First-principles data

When aluminum-site germanium next to a vacant aluminum site in sapphire (Al2O3) (charge -1, spin 1/2, about C1 symmetry, nucleus: Al with 6 O at 1.83 to 1.96 Å, 1.87 Å from the atom with the most spin) is calculated with r2SCAN on HSE06 geometries, the e²qQ/h of ²⁷Al is -1.69 MHz and the atomic spin population (Voronoi partitioning) is -0.007 electrons.